r2SCAN run on SrPd2As (space group Pnma) finished: field gradient Vzz (Sr) = 4.03 ×10²¹ V/m², field gradient's asymmetry (Sr) = 0.40, quadrupole coupling size (Sr) = 29.7 MHz, highest NQR line (Sr) = 4.89 MHz, field gradient Vzz (As) = -8.67 ×10²¹ V/m², field gradient's asymmetry (As) = 0.96
r²SCAN+U run on U3F12·H2O (space group Cm) finished: magnetisation = 0.29 T
r²SCAN+rVV10 run on Ag₃BiTe₄ (space group Pmn2₁) finished: elastic constant (C44) = 5.9 GPa, elastic constant (C55) = 5.0 GPa, elastic constant (C66) = 4.3 GPa
r²SCAN+rVV10 run on Bi₂SeS₂ (space group R-3m) finished: field gradient Vzz (Bi) = 3.31 ×10²¹ V/m², field gradient's asymmetry (Bi) = 0.00, quadrupole coupling size (Bi) = 33.8 MHz, highest NQR line (Bi) = 5.63 MHz, field gradient Vzz (Se) = 9.47 ×10²¹ V/m², field gradient's asymmetry (Se) = 0.00